* CaBe2P2 (space group P-3m1, trigonal): AFQMC on cohesion (with the RPA's size correction) auxiliary-field QMC cohesive energy E_coh 4.05 eV/atom, fraction of the cohesive energy due to electron correlation 35.8 %
* Li2MgCl4 (space group Imma, orthorhombic): AFQMC on cohesion (with the RPA's size correction) auxiliary-field QMC cohesive energy E_coh 3.66 eV/atom, fraction of the cohesive energy due to electron correlation 25.2 %
* SrZnAsF (space group P4/nmm, tetragonal): AFQMC on cohesion (with the RPA's size correction) auxiliary-field QMC cohesive energy E_coh 3.742 eV/atom, fraction of the cohesive energy due to electron correlation 35 %
* zinc-blende GaAs (space group F-43m): AFQMC on cohesion (with the RPA's size correction) auxiliary-field QMC cohesive energy E_coh 3.397 eV/atom, fraction of the cohesive energy due to electron correlation 49 % [experimental value: cohesive energy = 3.26 eV per atom (printed per chemical bond, four bonds per atom pair)]
* KGeP (space group P63mc): AFQMC on cohesion (with the RPA's size correction) auxiliary-field QMC cohesive energy E_coh 3.15 eV/atom, fraction of the cohesive energy due to electron correlation 51 %
* CaBeO2 (space group P3121, trigonal): AFQMC on cohesion (with the RPA's size correction) auxiliary-field QMC cohesive energy E_coh 5.802 eV/atom, fraction of the cohesive energy due to electron correlation 28 %
* LiSbSe2 (space group R-3m, rhombohedral): AFQMC on cohesion (with the RPA's size correction) auxiliary-field QMC cohesive energy E_coh 3.12 eV/atom, fraction of the cohesive energy due to electron correlation 62 %
* Li2MgGeTe4 (space group I-4, tetragonal): AFQMC on cohesion (with the RPA's size correction) auxiliary-field QMC cohesive energy E_coh 3.046 eV/atom, fraction of the cohesive energy due to electron correlation 40 %
* Rb2As3 (space group Fmmm, orthorhombic): AFQMC on cohesion (with the RPA's size correction) auxiliary-field QMC cohesive energy E_coh 2.559 eV/atom, fraction of the cohesive energy due to electron correlation 64 %
* stannite CuZn2InS4 (space group I-42m): AFQMC on cohesion (with the RPA's size correction) auxiliary-field QMC cohesive energy E_coh 3.48 eV/atom, fraction of the cohesive energy due to electron correlation 41 %
* tellurium pentoxide (Te2O5) (space group P21, monoclinic): AFQMC on cohesion (with the RPA's size correction) auxiliary-field QMC cohesive energy E_coh 3.60 eV/atom, fraction of the cohesive energy due to electron correlation 69 %
* BaCa2Sb2 (space group P-3m1, trigonal): AFQMC on cohesion (with the RPA's size correction) auxiliary-field QMC cohesive energy E_coh 3.44 eV/atom, fraction of the cohesive energy due to electron correlation 37 %
* KBiO2 (space group C2/c, monoclinic): AFQMC on cohesion (with the RPA's size correction) auxiliary-field QMC cohesive energy E_coh 3.736 eV/atom, fraction of the cohesive energy due to electron correlation 58 %
* CaBeSi2As4 (space group I-4): AFQMC on cohesion (with the RPA's size correction) auxiliary-field QMC cohesive energy E_coh 3.60 eV/atom, fraction of the cohesive energy due to electron correlation 46 %
* K2CuP (space group Cmcm, orthorhombic): AFQMC on cohesion (with the RPA's size correction) auxiliary-field QMC cohesive energy E_coh 2.62 eV/atom, fraction of the cohesive energy due to electron correlation 57.3 %
* clinopyroxene magnesium metagermanate: AFQMC on cohesion (with the RPA's size correction) auxiliary-field QMC cohesive energy E_coh 5.178 eV/atom, fraction of the cohesive energy due to electron correlation 36 %
* GaSiO3 (space group P1, triclinic): AFQMC on cohesion (with the RPA's size correction) auxiliary-field QMC cohesive energy E_coh 5.68 eV/atom, fraction of the cohesive energy due to electron correlation 31 %
* barium magnesium tetrafluoride (BaMgF4) (space group Cmc21, orthorhombic): AFQMC on cohesion (with the RPA's size correction) auxiliary-field QMC cohesive energy E_coh 5.17 eV/atom, fraction of the cohesive energy due to electron correlation 23.7 %
* caesium perbromate (CsBrO4) (space group I41/amd, tetragonal): AFQMC on cohesion (with the RPA's size correction) auxiliary-field QMC cohesive energy E_coh 2.65 eV/atom, fraction of the cohesive energy due to electron correlation 83 %
* Mg3N2 (space group P-3m1): AFQMC on cohesion (with the RPA's size correction) auxiliary-field QMC cohesive energy E_coh 3.668 eV/atom, fraction of the cohesive energy due to electron correlation 46 % [experimental value: Mg3N2 (Ia-3): cohesive energy = 439.58 kcal/mol (0 K)]
* LiSrAs (space group Pnma): AFQMC on cohesion (with the RPA's size correction) auxiliary-field QMC cohesive energy E_coh 3.24 eV/atom, fraction of the cohesive energy due to electron correlation 39 %
* silver gallium ditelluride (AgGaTe2) (space group I-42d, tetragonal): AFQMC on cohesion (with the RPA's size correction) auxiliary-field QMC cohesive energy E_coh 2.98 eV/atom, fraction of the cohesive energy due to electron correlation 50.5 % [experimental value: cohesive energy = 2.81 eV per atom (mass spectrometry)]
* Mg2HgZnS4 (space group I-42m, tetragonal): AFQMC on cohesion (with the RPA's size correction) auxiliary-field QMC cohesive energy E_coh 3.289 eV/atom, fraction of the cohesive energy due to electron correlation 34 %
* chalcopyrite BeSnP2: AFQMC on cohesion (with the RPA's size correction) auxiliary-field QMC cohesive energy E_coh 3.82 eV/atom, fraction of the cohesive energy due to electron correlation 45 %